Computed values

| Compound | Symmetry | Functional | Remark | Energy of formation [eV per atom] |
|---|---|---|---|---|
| Ag2Zn2TeO6 | #12 | PBEsol | - | -0.93 |
| Cr8Co | #139 | PBEsol | - | 0.07 |
| Ba2Zn | #140 | LDA | - | 0.01 |
| InGa3Se4 | #10 | PBEsol+D3(BJ) | doubtful: it includes the strain energy of another functional's geometry | -0.49 |